compound, symmetry, method, calculated band gap [eV]
Mg18Zn8WO27, R-3m, hybrid DFT (HSE06), 0.00
Ag16Cu8MoP7Se32, P1, hybrid DFT (HSE06), 0.84
Cd2SbI, I-42d, hybrid DFT (HSE06), 1.44
RbAlSiO4, Pna21, hybrid DFT (HSE06), 6.25